Calculated properties

DFT (r2SCAN) predicts that a Ga atom (bonded to 5 O; 3.99 Å from the defect) at an O vacancy (charge 0; the missing O was bonded to 3 Ga; nearest metals Ga at 1.4 Å, Ga at 1.5 Å, Ga at 2.3 Å, Ga at 2.7 Å and Ga at 3.4 Å) in amorphous In-Ga-O with In:Ga = 1:5 (remark: such values missed their lab check; a learned potential made the glass; includes a lasting rearrangement of the glass) has a quadrupole coupling C_Q of ⁷¹Ga of -20.0 MHz and a field-gradient asymmetry η of 0.80.
ωB97M-V//ωB97X-D3(BJ) gives the gas-phase dissociation Si(SiMe3)Cl3⁺ → SiCl3 + SiMe3⁺ (remark: not checked against measurements) a dissociation energy at 0 K of 0.83 eV.
r2SCAN on HSE06 geometries predicts that a complex of a monovacancy and substitutional nitrogen in diamond (carbon) (charge -1, spin 1, about C3v symmetry, nucleus: C with 3 C at 1.49 to 1.50 Å, with the most spin, mean of 3 alike) has a net spin on the atom (in its Voronoi cell) of 0.520 electrons.
r2SCAN molecular dynamics gives one impact of a neutral 15 eV Ar atom on pristine monoclinic HfO$_{2}$($\bar{1}$11) (normal incidence, impact parameters 0.80 Å to O (1.2 Å deep) and 1.59 Å to Hf (1.2 Å deep), slab at 0 K, depth measured from the topmost host atom, positive inward) (remark: one trajectory, not a mean) a distance from the projectile to its nearest atom (at 1.3 fs) of 3.73 Å, a distance from the projectile to its nearest atom (at 8.9 fs) of 3.24 Å, a distance from the projectile to its nearest atom (at 16.6 fs) of 2.83 Å, a distance from the projectile to its nearest atom (at 24.3 fs) of 2.32 Å, a distance from the projectile to its nearest atom (at 32.9 fs) of 1.89 Å and a distance from the projectile to its nearest atom (at 41.6 fs) of 1.94 Å.
ωB97X-D3(BJ) predicts that gaseous BFI2⁺ (doublet, rearranged, cation of: fluorodiiodoborane) has a Hirshfeld charge on the B atom of 0.25 e, a Hirshfeld charge on the F atom of -0.05 e, a Hirshfeld charge on each I atom of 0.40 e, a Hirshfeld spin population on the B atom of 0.01, a Hirshfeld spin population on the F atom of 0.00 and a Hirshfeld spin population on each I atom of 0.49.
LDA on r2SCAN geometries predicts that the inversion domain boundary of the type IDB* on (11-20) in ZnS (P63mc) (after sliding sideways from the ideal structure) (remark: not checked against measurements) has a fault energy of 211 mJ/m².
a collision-limit estimate on r2SCAN-D4//PBE0-D3(BJ) gives the gas-phase reaction AlCl(NMe2)2 → AlCl(NMe2) + NMe2 (remark: not checked against measurements) a log10 of an upper bound on the high-pressure rate constant in s⁻¹ (200 °C) of -18.4, a log10 of an upper bound on the high-pressure rate constant in s⁻¹ (300 °C) of -11.7 and a log10 of an upper bound on the high-pressure rate constant in s⁻¹ (400 °C) of -7.1.
ωB97M-V//r2SCAN+rVV10 gives the reaction O-H* + Mo(cht)(CO)3 → O-Mo(CO)3(cht·H)* (Mo(cht)(CO)3 = tricarbonyl(cycloheptatriene)molybdenum) on a-Al$_{2}$O$_{3}$ (7.2 OH/nm²) (1.11 nm² supercell) (remark: r2SCAN+rVV10 missed its lab check on barriers; a lower path may exist; one patch of a glass that a learned potential made; the slab has a lower form) an activation barrier (from the adsorbed state) of 1.58 eV and a transition-state energy (relative to the separated reactants) of 0.40 eV.
PBE0-D3(BJ)/SMD//B3LYP-D4 with no outer waters predicts that the aqueous conversion of [Sn(C6H5N3)(OH)(H2O)2]⁺ (distorted seesaw, singlet, ligand bound by 1 ring N, protonated at ring N) to [Sn(C6H4N3)(H2O)3]⁺ (seesaw, singlet, ligand bound by 1 ring N) (balanced by liquid water; ligand, in any protonation state: benzotriazole) (remark: not checked against measurements) has a standard Gibbs energy change at 25 °C of 2.1 kJ/mol.
r2SCAN + Boltzmann transport with a constant mean free path predicts that Hf$_{2}$Ni (I4/mcm) (relaxed using the r2SCAN functional) (remark: this method missed its lab check; the bands' parts of the mean Hall coefficient nearly cancel, so unequal scattering could change even its sign) has an apparent carrier density from the size of the mean Hall coefficient at 295 K of 1.13 ×10²² cm⁻³ and a Hall mobility at 295 K per nm of mean free path of 1.90 cm²/(V s).
optB88-vdW//rev-vdW-DF2 gives AlH(CH$_{3}$)$_{2}$Cl(a) + Cu(a) → Al(CH$_{3}$)$_{2}$Cl(a) + CuH(a) on θ-CuAl$_{2}$(001) (Al-terminated) (remark: the same calculation in rev-vdW-DF2 missed its lab check; an adsorbate has partly split; the surface itself rearranges) an activation barrier from the separately adsorbed reactants of 0.52 eV.
transition-state theory with Eckart tunneling on r2SCAN-D4//ωB97X-D3(BJ) predicts that the gas-phase reaction Hf(N(CH3)2)3Cp + SiH3NHSiH3 → Hf(N(SiH3)2)(N(CH3)2)3 + CpH (second reactant: a molecular model of an imide bridge; surface modeled: silicon nitride) (remark: not checked against measurements) has a log10 of the rate constant in cm³ molecule⁻¹ s⁻¹ (100 °C, high-pressure limit) of -28.7, a log10 of the rate constant in cm³ molecule⁻¹ s⁻¹ (200 °C, high-pressure limit) of -26.2, a log10 of the rate constant in cm³ molecule⁻¹ s⁻¹ (300 °C, high-pressure limit) of -24.5 and a log10 of the rate constant in cm³ molecule⁻¹ s⁻¹ (400 °C, high-pressure limit) of -23.3.
r2SCAN+rVV10 gives a surface Mo atom (bonded to 10 Mo, and to O of the adsorbate; 0.1 Å above the adsorbate-free surface's top heavy atom; one of 3 alike) beside intact adsorbed Si(OEt)4 on adsorbate-free Mo(110) (adsorbate coverage of 0.89 per nm²) (remark: partly dissociated, with a bond stretched by over 18%) a shortest bond length Mo-Mo of 2.67 Å, a longest bond length Mo-Mo of 3.19 Å and a bond length Mo-O (to the adsorbate) of 2.21 Å.
DFT (PBEsol) predicts that cobalt disilicide (Fm$\bar{3}$m) (cubic fluorite phase, [221] tensile loading, zero lateral and shear stresses) has a true tensile stress (at 12.5% tensile strain) of 18.3 GPa, a true tensile stress (at 15% tensile strain) of 22.5 GPa, a true tensile stress (at 17.5% tensile strain) of 26.1 GPa, a true tensile stress (at 20% tensile strain) of 28.8 GPa, a true tensile stress (at 22.5% tensile strain) of 30.6 GPa and a true tensile stress (at 25% tensile strain) of 31.4 GPa.
harmonic transition-state theory on rev-vdW-DF2 predicts that the reaction RuCp2* → Ru(cyclo[CCHCHCHCH])(Cp)* + H* on Ru(0001) precovered with 7.5 NH per nm² (surface cell area 1.59 nm²) (remark: this method missed its lab check on clean surfaces' barriers; may be too fast, as any rise to the separated fragments isn't counted) has a log10 of the forward rate constant in s⁻¹ (200 °C) of 8.8, a log10 of the forward rate constant in s⁻¹ (300 °C) of 9.4 and a log10 of the forward rate constant in s⁻¹ (400 °C) of 9.9.
PBE0-D3(BJ)//ωB97X-D3(BJ) predicts that the dissociation of an isolated CF$_{3}$CHF molecule into CF$_{3}$CH and F⁻ upon capture of a free electron (parent molecule: 1,2,2,2-tetrafluoroethyl radical) (remark: not checked against measurements) has a thermochemical threshold energy at 0 K of 1.92 eV.